DFT results

DFT (r2SCAN) run on Au4CuPd7 [P-1] finished: Pd 4d contribution to N(EF) in states per eV per Pd atom = 1.14, Cu 3d contribution to N(EF) in states per eV per Cu atom = 0.27, Au 5d contribution to N(EF) in states per eV per Au atom = 0.25
r2SCAN+rVV10 shifted to the HSE06 gap run on C5H4INO [Pna2_1] finished: n(0) = 1.87, electronic part of the relative permittivity (εel) = 3.49, real part of the complex refractive index at 589 nm = 1.93, long-wavelength birefringence = 0.238, 589 nm birefringence = 0.277, V-number = 18
DFT (r2SCAN) run on double perovskite InNbO6Sr2 [P2_1/c] finished: magnitude of CQ(In) = 16.8 MHz, frequency of the uppermost In NQR line = 2.77 MHz, Vzz at the Nb nucleus = 0.80 ×10²¹ V/m², EFG asymmetry parameter η at the Nb site = 0.65, magnitude of CQ(Nb) = 6.18 MHz, frequency of the uppermost Nb NQR line = 0.993 MHz
r2SCAN+rVV10 run on SbSe2SnY4 [P2/m] finished: shear modulus = 43.1 GPa, modulus of elasticity in tension = 107 GPa, Poisson's coefficient ν = 0.24, D_calc = 5.83 g/cm^3, B = 68.9 GPa, elastic anisotropy (universal index) = 0.93
r2SCAN+U+rVV10 shifted to the HSE06 gap run on Br3Fe2O [C2/m] finished: refractive index at 34° from [001] at a wavelength of 589 nm = 2.25, refractive index at 589 nm in a direction 10° from the a axis = 2.55, 589 nm refractive index along an indicatrix axis inclined at 21° to b = 2.64
DFT (r2SCAN) run on LaPdPt2 [P4/mmm] finished: absorption cross section per unit volume of a small sphere in water from 400 to 700 nm = 10 μm²/μm³, absorption cross section per unit volume of a small sphere in water from 700 to 1350 nm = 5.6 μm²/μm³
DFT (r2SCAN) run on NbSi4W [C2/m] finished: shear modulus = 169 GPa, modulus of elasticity in tension = 398 GPa, Poisson's coefficient ν = 0.18, D_calc = 7.69 g/cm^3, B = 203 GPa, elastic anisotropy (universal index) = 0.63
DFT (r2SCAN) run on FeNb2NiSn2 [I-42d] finished: shortest Nb–Fe distance = 2.54 Å, shortest Ni–Sn distance = 2.56 Å